orthorhombic HfCoSi(101) slab in Pnma, #62, Hf2Si termination above Co
functional: r2SCAN meta-GGA
work function: 3.62 eV

orthorhombic YNi4Si(010) slab in Cmmm, #65, YSi termination above Ni
functional: r2SCAN meta-GGA
work function: 3.36 eV

D022 NbPd3(001) slab in I4/mmm, #139, half a plane of Pd termination above NbPd
functional: r2SCAN meta-GGA
work function: 4.26 eV

tetragonal CaIn(110) slab in I4/mmm, #139, Ca2In2 termination above In
functional: r2SCAN meta-GGA
work function: 3.26 eV

trigonal Co2GaGe2(10-10) slab in P-3m1, #164, half a plane of Ga termination above CoGe
functional: r2SCAN meta-GGA
work function: 4.57 eV

orthorhombic ZrTi2N4(001) slab in Cmcm, #63, half a plane of ZrN termination above N
functional: r2SCAN meta-GGA
work function: 5.17 eV

UCoGa5 in P4/mmm, (100) surface, ending in 3 Ga over UCoGa2
functional: r2SCAN meta-GGA
work function: 4.53 eV

orthorhombic Nb4RhIr3(112) slab in Pmmm, #47, Nb4RhIr3 termination above Nb4RhIr3
functional: r2SCAN meta-GGA
work function: 4.25 eV

GdMg2 in Fd-3m, (110) surface, ending in GdMg over Mg
functional: r2SCAN meta-GGA
work function: 3.31 eV

monoclinic TaMo5(20-1) slab in C2/m, #12, 3 Mo termination above TaMo2
functional: r2SCAN meta-GGA
work function: 4.51 eV

tetragonal CaNi5Ge3(100) slab in P4/mbm, #127, 2 Ni termination above Ni2Ge4
functional: r2SCAN meta-GGA
work function: 4.97 eV

half-Heusler ScAuSn(311) slab in F-43m, #216, half a plane of Au termination above Sc
functional: r2SCAN meta-GGA
work function: 3.43 eV